DFT results

We ran r²SCAN+U on MnNpO4(OH)2 (P-1) and found that its average volume per atom is 10.8 Å³/atom.
When cubic Cs2AlF6 (Fm-3m, No. 225) is calculated with r2SCAN, the average volume per atom is 20.0 Å³/atom.